Relaxed structures from a DFT study of interstitial H near the interface of orthorhombic Hf0.5Zr0.5O2(100) on amorphous Al2O3

They can include metastable forms and reference structures, such as a clean host or a free molecule. Learned potentials proposed many of the starting structures, and made any amorphous part.

A periodic cell (Al108HHf50O362Zr50, charge -1), relaxed in HSE06:
571
Lattice="11.3553 11.343 0 -11.2586 11.343 0 0 0 24.4208" pbc="T T T"
O -7.693 8.177 0.115
O 3.616 8.178 0.119
O -3.765 8.665 0.095
O 7.54 8.671 0.101
O -6.828 10.78 0.089
O 4.478 10.783 0.09
O -5.057 12.947 0.096
O 6.247 12.946 0.098
O -4.147 15.315 0.058
O 7.158 15.314 0.059
O 1.382 3.397 0.167
O -2.675 6.103 0.173
O 1.435 14.734 0.176
O -6.557 15.841 0.234
O 4.747 15.838 0.226
O -2.627 17.45 0.172
O -1.231 10.068 0.394
O 10.073 10.071 0.395
O -0.17 6.458 0.512
O -9.501 10.996 0.512
O 1.804 10.993 0.518
O -2.292 13.53 0.483
O 9.007 13.528 0.48
O -0.122 17.799 0.508
Zr -4.903 11.123 0.949
Zr 6.405 11.119 0.952
Zr 4.147 6.391 1.061
Zr -9.35 12.987 1.134
Zr 1.959 12.979 1.141
Zr 4.193 17.729 1.052
Zr -2.442 4.251 1.157
Zr -0.2 8.307 1.235
Zr -2.39 15.595 1.153
Zr -0.158 19.649 1.233
Hf 1.079 5.069 1.424
Hf 1.125 16.41 1.42
Hf -3.752 7.214 1.504
Hf -8.064 9.738 1.459
Hf 3.249 9.739 1.464
Hf -5.723 14.392 1.468
Hf 5.59 14.395 1.467
Hf -3.695 18.563 1.508
Hf -1.393 11.963 1.554
Hf 9.909 11.963 1.555
O -7.484 13.18 1.797
O 3.822 13.177 1.819
O -3.158 10.97 1.953
O 8.147 10.967 1.967
O -0.658 4.054 2.073
O 1.539 8.622 2.074
O -0.608 15.394 2.073
O 1.581 19.967 2.07
O -5.381 6.188 2.228
O 5.93 6.208 2.243
O -1.857 7.931 2.418
O 5.088 10.226 2.45
O -1.808 19.278 2.423
O 0.41 1.153 2.483
O 2.798 5.656 2.526
O -6.226 10.231 2.458
O 0.462 12.494 2.492
O 2.845 16.994 2.511
O -3.955 14.767 2.562
O 7.351 14.767 2.562
O -7.455 8.016 2.732
O 3.856 8.013 2.732
O -5.211 12.574 2.708
O 6.101 12.572 2.707
O 1.624 3.414 2.79
O -2.943 5.678 2.799
O 1.673 14.753 2.804
O -2.889 17.018 2.794
O -0.767 10.312 2.882
O -0.72 21.658 2.884
O 0.383 6.433 3.086
O -4.209 8.565 3.084
O 7.112 8.56 3.103
O -8.664 10.965 3.108
O 2.65 10.968 3.116
O 0.425 17.778 3.078
O -1.865 13.136 3.203
O 9.438 13.134 3.204
O -6.38 15.31 3.211
O 4.925 15.308 3.206
Zr -2.518 9.663 3.712
Zr 8.787 9.677 3.734
Zr -6.917 11.988 3.729
Zr 4.403 11.986 3.726
Zr -0.159 2.897 3.781
Zr 2.119 7.448 3.797
Zr -0.116 14.242 3.785
Zr 2.159 18.781 3.787
Zr -4.726 5.147 3.869
Zr -4.665 16.479 3.863
Hf 3.075 4.098 4.123
Hf -1.418 6.384 4.075
Hf 5.344 8.629 4.087
Hf -5.977 8.669 4.082
Hf -10.506 10.905 4.101
Hf 0.802 10.907 4.114
Hf -3.701 13.195 4.081
Hf 7.605 13.198 4.089
Hf 3.125 15.441 4.12
Hf -1.374 17.728 4.079
O 0.946 8.87 4.641
O -3.571 11.133 4.624
O -8.068 13.377 4.628
O 1.007 20.217 4.648
O -1.276 4.355 4.663
O 5.446 6.61 4.709
O -5.834 6.655 4.693
O 7.714 11.138 4.656
O 3.268 13.374 4.683
O -1.225 15.699 4.669
O 0.155 1.29 5.117
O 2.417 5.844 5.127
O -2.079 8.118 5.081
O -6.612 10.404 5.111
O 4.741 10.368 5.076
O 0.196 12.645 5.134
O 2.461 17.175 5.092
O -2.037 19.456 5.087
O -4.325 14.887 5.18
O 7.013 14.902 5.177
O 1.323 3.554 5.411
O -3.194 5.849 5.377
O -7.742 8.135 5.382
O 3.569 8.151 5.386
O 10.378 10.375 5.448
O -5.444 12.648 5.377
O 5.832 12.691 5.376
O 1.388 14.884 5.433
O -3.155 17.18 5.375
O -0.91 10.381 5.46
O -0.166 6.587 5.807
O -4.656 8.888 5.783
O 6.631 8.855 5.819
O -9.207 11.101 5.825
O 2.079 11.104 5.827
O -2.412 13.381 5.821
O 8.906 13.389 5.821
O -6.917 15.649 5.844
O 4.463 15.714 5.792
O -0.12 17.936 5.797
Zr -2.542 4.102 6.406
Zr 4.221 6.391 6.419
Zr -0.266 8.644 6.415
Zr -4.792 10.912 6.392
Zr 6.435 10.929 6.412
Zr -9.314 13.132 6.409
Zr 2.019 13.134 6.418
Zr -2.519 15.435 6.415
Zr 4.294 17.731 6.408
Zr -0.244 19.98 6.409
Hf 0.966 5.15 6.727
Hf -3.521 7.451 6.703
Hf -8.053 9.703 6.748
Hf -1.267 11.975 6.733
Hf 9.999 11.953 6.736
Hf -5.774 14.226 6.748
Hf 0.993 16.489 6.729
Hf -3.497 18.767 6.726
Hf 3.339 9.765 6.771
Hf 5.557 14.294 6.759
H 4.18 11.558 6.943
O -5.201 6.326 7.248
O -0.717 3.996 7.306
O 6.075 6.25 7.251
O 1.546 8.634 7.307
O -2.99 10.848 7.312
O 8.274 10.825 7.328
O -7.48 13.065 7.301
O -0.713 15.34 7.309
O 1.582 19.957 7.308
O 3.714 13.558 7.535
O 2.767 17.04 7.639
O 0.444 1.111 7.718
O 2.735 5.663 7.712
O 7.331 14.78 7.745
O -1.766 7.98 7.763
O -6.258 10.214 7.786
O 0.53 12.465 7.75
O -3.999 14.755 7.757
O -1.711 19.291 7.755
O -2.823 5.699 7.977
O 3.895 7.948 8.006
O -7.406 7.963 8.01
O 5.237 10.02 7.968
O -0.667 10.228 8.049
O -5.119 12.501 8.043
O 6.16 12.531 7.998
O -2.806 17.01 7.99
O -0.633 21.551 8.041
O 1.612 3.388 8.06
O 1.56 14.814 8.102
O 0.395 6.318 8.439
O -4.123 8.55 8.445
O 0.429 17.651 8.444
O 7.234 8.394 8.525
O -8.614 10.83 8.495
O 2.691 10.773 8.539
O -1.853 13.113 8.485
O 9.454 13.121 8.48
O -6.354 15.314 8.497
O 5.024 15.482 8.487
Zr 4.403 11.878 8.916
Zr -0.196 2.857 9.05
Zr -4.63 5.207 9.009
Zr 2.135 7.4 8.997
Zr -6.869 11.926 9.046
Zr -4.63 16.504 9.011
Zr 2.185 18.685 9.01
Zr -2.456 9.723 9.083
Zr 8.83 9.698 9.086
Zr -0.162 14.214 9.077
Hf -10.481 10.796 9.292
Hf 0.81 10.812 9.324
Hf 3.206 15.21 9.295
Hf -1.371 17.741 9.349
Hf 3.102 4.008 9.372
Hf -1.398 6.41 9.358
Hf -5.909 8.582 9.402
Hf -3.651 13.196 9.418
Hf 7.65 13.198 9.422
Hf 5.411 8.561 9.453
O 5.359 6.491 9.837
O -5.871 6.575 9.844
O 0.935 8.804 9.928
O -8.044 13.312 9.949
O 1.007 20.146 9.921
O -1.192 4.384 10.001
O -3.58 11.179 9.985
O 7.736 11.176 9.979
O 3.296 13.246 10.017
O -1.165 15.726 10.019
O 2.449 5.739 10.244
O 2.574 17.008 10.172
O 0.218 1.183 10.288
O 0.243 12.534 10.324
O -4.219 14.937 10.343
O 7.144 14.965 10.307
O -1.995 8.132 10.42
O -1.933 19.454 10.43
O -6.556 10.33 10.508
O -3.196 5.902 10.551
O -0.987 10.436 10.644
O 4.738 10.361 10.561
O 10.323 10.426 10.636
O -3.183 17.231 10.552
O 1.324 3.471 10.723
O -7.776 8.04 10.663
O 3.542 8.063 10.673
O -5.51 12.691 10.723
O 5.862 12.72 10.724
O 1.383 14.785 10.737
O -4.512 8.905 11.01
O 6.816 8.92 11.02
O -0.175 6.624 11.183
O -9.183 10.914 11.195
O 2.076 10.899 11.224
O -2.354 13.377 11.164
O 8.967 13.372 11.153
O -6.901 15.575 11.242
O 4.453 15.55 11.22
O -0.094 17.955 11.159
Zr -9.378 12.889 11.526
Zr -2.668 4.16 11.647
Zr 4.101 6.274 11.644
Zr 1.931 12.88 11.553
Zr 4.166 17.586 11.607
Zr -0.18 20.092 11.642
Zr -0.238 8.759 11.659
Zr -4.787 10.861 11.703
Zr 6.514 10.883 11.69
Zr -2.633 15.506 11.658
Hf 0.804 5.056 11.874
Hf 0.86 16.375 11.863
Hf -3.429 7.42 11.964
Hf -3.37 18.762 11.967
Hf -7.911 9.52 12.113
Hf 3.401 9.545 12.121
Hf 10.061 11.948 12.171
Hf -1.244 11.963 12.181
Hf 5.361 14.048 12.234
Hf -5.94 14.07 12.226
O -5.399 6.835 12.342
O 5.904 6.867 12.332
O -0.844 4.132 12.655
O 2.346 5.929 12.736
O -2.867 10.688 12.714
O 8.448 10.694 12.722
O -0.801 15.477 12.656
O 2.403 17.271 12.698
O 1.502 8.537 12.804
O -7.849 13.319 12.77
O 3.454 13.308 12.802
O 1.562 19.876 12.791
O 0.389 1.645 12.922
O 7.149 14.711 12.946
O 0.43 12.984 12.951
O -4.168 14.729 12.964
O -2.991 5.705 13.098
O -1.629 8.087 13.134
O -0.198 10.355 13.129
O -2.943 17.051 13.103
O -1.571 19.428 13.127
O -0.13 21.695 13.111
O -6.1 9.785 13.185
O 5.214 9.776 13.215
O 6.136 12.24 13.223
O -5.158 12.251 13.217
O -7.488 7.696 13.431
O 3.813 7.703 13.44
O 7.402 8.248 13.842
O -3.916 8.255 13.835
O -1.875 1.981 13.901
Al -0.338 2.986 13.939
O 1.366 3.873 13.922
Al -5.68 7.798 13.886
Al 5.63 7.824 13.886
O -8.43 10.434 13.899
O 2.874 10.442 13.911
O -1.839 13.334 13.905
Al -0.295 14.335 13.947
O 1.412 15.224 13.914
Al 2.161 18.499 14.034
Al 2.105 7.166 14.052
Al -2.629 9.509 14.079
Al 8.68 9.51 14.079
O -6.854 15.147 14.144
Al 2.885 2.902 14.194
Al 1.203 9.916 14.198
Al 2.93 14.253 14.21
O 4.452 15.147 14.152
Al 1.256 21.253 14.192
Al -3.349 14.08 14.362
Al 7.965 14.068 14.35
O 0.31 6.38 14.482
O 0.363 17.722 14.473
Al -3.626 5.743 14.741
Al -1.131 7.359 14.744
Al -3.578 17.097 14.749
Al -1.077 18.703 14.738
O -5.376 6.083 14.797
O 5.928 6.085 14.786
Al -4.855 11.668 14.842
Al 6.45 11.656 14.844
Al -7.088 9.941 15.004
Al 4.22 9.94 15.013
Al 4.473 5.182 15.201
Al 4.52 16.525 15.203
O 1.582 8.429 15.299
O -3.522 10.55 15.268
O 7.783 10.541 15.274
O 2.802 17.162 15.349
O 1.637 19.766 15.286
O -3.219 4.139 15.406
Al 0.962 4.967 15.404
O 2.755 5.82 15.364
O -1.274 9.053 15.41
O -3.172 15.491 15.418
Al 1.012 16.314 15.402
O -1.221 20.398 15.403
O -6.032 8.52 15.492
O 5.277 8.518 15.502
O 7.059 13.14 15.487
O -4.257 13.151 15.496
O -0.506 3.875 15.586
O -10.525 10.97 15.639
O 0.78 10.975 15.647
O -8.905 13.435 15.558
O 2.377 13.465 15.579
O -0.457 15.221 15.59
O -2.388 6.599 15.736
O -2.333 17.947 15.738
O -6.236 11.312 15.808
O 5.069 11.314 15.817
O -8.062 9.928 16.527
O 3.247 9.925 16.536
Al -9.591 12.234 16.51
Al 1.703 12.246 16.519
Al -1.944 3.994 16.647
Al -0.287 9.96 16.591
Al -0.237 21.303 16.587
Al -1.892 15.335 16.656
Al 2.26 19.978 16.945
O 4.447 4.901 16.955
Al -5.184 8.147 16.997
Al 6.126 8.148 17.004
Al 2.21 8.638 16.956
Al -3.089 10.3 16.961
Al 8.219 10.301 16.966
O 4.49 16.246 16.957
O 1.163 5.228 17.227
Al -3.928 13.331 17.19
Al 7.38 13.33 17.181
O 1.213 16.576 17.226
O -2.224 2.33 17.265
O -3.449 8.627 17.332
O 7.862 8.628 17.339
O -2.178 13.672 17.277
O -4.659 6.461 17.434
O -1.488 10.901 17.446
O 9.823 10.904 17.445
O -4.605 17.802 17.431
Al 2.917 5.66 17.477
Al -6.962 10.993 17.493
Al 4.341 10.995 17.498
Al 2.965 17.004 17.485
O 0.479 1.383 17.75
Al -2.752 6.877 17.674
Al -2.699 18.222 17.674
O 3.081 7.379 17.783
O 0.715 9.164 17.819
O -3.948 11.638 17.759
O 7.364 11.641 17.764
O 0.516 12.723 17.764
O 3.133 18.723 17.778
O 0.766 20.505 17.811
O -5.959 9.415 17.933
O 5.35 9.415 17.938
O -8.469 11.964 17.86
O 2.832 11.967 17.861
O -4.81 14.57 17.888
O 6.497 14.571 17.871
Al -5.318 16.203 17.911
Al 5.987 16.203 17.908
O -2.323 5.076 17.987
O -2.268 16.421 17.992
Al -1.188 1.209 18.183
Al -1.151 12.543 18.206
O -0.981 7.146 18.267
O -0.931 18.492 18.267
Al 0.21 5.846 18.599
Al 0.259 17.192 18.6
O -6.198 11.648 18.999
O 5.108 11.65 18.999
Al -9.618 12.417 19.176
Al 1.688 12.419 19.182
O 3.098 5.337 19.302
Al 0.04 8.331 19.313
O 3.148 16.683 19.306
Al 0.092 19.678 19.311
O 1.206 6.991 19.497
Al -4.373 11.449 19.47
Al 6.932 11.446 19.473
O 1.258 18.338 19.493
Al -6.312 9.211 19.617
Al 4.991 9.209 19.619
O -3.326 6.803 19.725
O -5.402 16.281 19.678
O 5.908 16.278 19.675
O -3.279 18.147 19.727
O -1.133 2.086 19.763
O 1.663 2.829 19.754
O -0.465 4.715 19.77
Al 3.048 7.236 19.765
O -8.088 9.195 19.845
O 3.216 9.193 19.846
O -1.081 13.442 19.774
O 1.713 14.175 19.757
O -0.412 16.066 19.776
Al 3.099 18.583 19.765
O -6.319 7.473 19.871
O 4.985 7.471 19.874
Al -2.272 5.132 19.957
O -10.783 11.18 19.987
O 0.524 11.182 19.995
O -2.506 11.506 20.045
Al -2.222 16.478 19.961
O -1.477 8.899 20.143
O 8.785 11.495 20.068
O -1.426 20.242 20.145
O -3.192 3.691 20.316
Al 3.036 3.876 20.25
Al -5.001 6.456 20.345
Al 6.305 6.457 20.349
O -6.822 14.177 20.34
O 4.486 14.179 20.343
O -3.145 15.04 20.319
Al 3.086 15.22 20.253
Al 0.062 3.179 20.406
O -4.909 10.021 20.363
O 6.392 10.019 20.366
Al -6.821 12.42 20.444
Al 4.488 12.422 20.445
O -4.465 12.975 20.364
O 6.836 12.977 20.361
Al 0.116 14.53 20.414
O -8.499 11.878 20.509
O 2.809 11.878 20.511
Al -4.993 14.723 20.485
Al 6.315 14.723 20.489
Al -2.676 13.31 20.642
Al 8.627 13.302 20.64
Al -1.069 10.589 20.671
Al 10.235 10.591 20.67
Al -9.255 10.234 20.751
Al 2.051 10.233 20.753
O 0.821 8.934 20.979
O 0.873 20.277 20.977
Al -2.401 7.693 21.15
Al -2.354 19.039 21.151
O -1.986 5.987 21.566
O -1.939 17.333 21.569
O 3.034 7.168 21.814
O 3.084 18.512 21.81
O 2.493 4.292 21.94
O 2.542 15.635 21.942
O -3.567 8.711 22.033
O 7.739 8.713 22.037
O -6.269 11.642 21.968
O 5.04 11.643 21.969
O 0.194 2.751 22.119
O -4.888 6.256 22.081
Al -4.998 10.299 22.116
Al 6.311 10.299 22.118
O 0.248 14.096 22.125
O -4.84 17.602 22.086
O -5.031 14.871 22.295
O 6.28 14.869 22.297
Al 0.266 8.111 22.417
O -8.526 10.091 22.42
O 2.78 10.091 22.421
O -1.023 10.559 22.423
O 10.289 10.559 22.422
O -2.533 13.407 22.409
O 8.774 13.405 22.406
O 0.512 17.702 22.445
Al 0.313 19.46 22.416
O 0.465 6.353 22.45
O -6.013 8.889 22.561
O 5.294 8.89 22.565
Al 2.169 17.246 22.649
Al 2.123 5.901 22.655
Al -7.715 8.55 22.808
Al 3.591 8.55 22.811
Al 1.768 2.977 22.917
O -1.446 7.98 22.896
Al 1.822 14.32 22.924
O -1.399 19.326 22.899
Al -4.713 7.781 23.112
Al 6.593 7.782 23.118
Al -7.632 11.483 23.107
Al 3.678 11.483 23.106
Al -1.25 5.995 23.298
Al -1.2 17.342 23.297
Al -1.137 2.467 23.425
Al -2.468 9.575 23.414
Al 8.839 9.579 23.414
O -3.894 10.861 23.403
O 7.415 10.863 23.404
O -8.545 12.943 23.385
O 2.766 12.942 23.392
Al -3.966 13.85 23.407
Al -1.087 13.811 23.427
Al 7.344 13.845 23.412
Al -5.205 16.332 23.417
Al 6.102 16.33 23.414
O -1.277 4.221 23.782
O 0.804 8.936 23.84
Al 0.232 10.673 23.832
O -1.225 15.567 23.782
O 0.851 20.281 23.841
Al 0.28 22.018 23.833
O -0.185 1.094 24.238
O -0.134 12.435 24.239
O -5.386 6.687 24.334
O 5.921 6.687 24.34
O 2.426 5.83 24.381
O 2.47 17.171 24.374
